compound  symmetry  system  method  remark  result
Pd$_{2}$B(010) slab  Pnnm  film thickness 7.6 Å  HSEsol  -  work function 4.63 eV
Tl2WCl4Br2  C2/m  -  HSE06  doubtful: the cells may be in different spin or electronic states, so their differences needn't come from the stated change  density of states within about 0.4 eV of the Fermi level 0.572 states/eV per atom